Pt5ZnAl2 [Pbam]; DFT (r2SCAN); average volume per atom: 14.4 A^3/atom
Ba3Ga2O6 [I4/mmm]; hybrid DFT (HSE06); average volume per atom: 15.4 A^3/atom
ScCu3 [Pm-3m]; DFT (r2SCAN); average volume per atom: 14.3 A^3/atom
Sn3SiO8 [P3221]; DFT (r2SCAN); average volume per atom: 15.6 A^3/atom
NiAl15Sn8O32 [P1]; DFT (r2SCAN); average volume per atom: 14.1 A^3/atom
Ce3Au6Sn5 [Pmmn]; r²SCAN+rVV10; average volume per atom: 22.9 A^3/atom
ZnInGeAs3 [Cm]; DFT (r2SCAN); average volume per atom: 24.5 A^3/atom
Ti15OsSi16 [Cm]; DFT (r2SCAN); average volume per atom: 14.6 A^3/atom
TiAg2 [P4/nmm]; DFT (r2SCAN); average volume per atom: 17.2 A^3/atom
LiAgIn2S4 [I-4]; r²SCAN+rVV10; average volume per atom: 23.3 A^3/atom
Ta8B11 [Cmcm]; DFT (r2SCAN); average volume per atom: 10.2 A^3/atom
Ti5MnCo6 [Immm]; DFT (r2SCAN); average volume per atom: 13.1 A^3/atom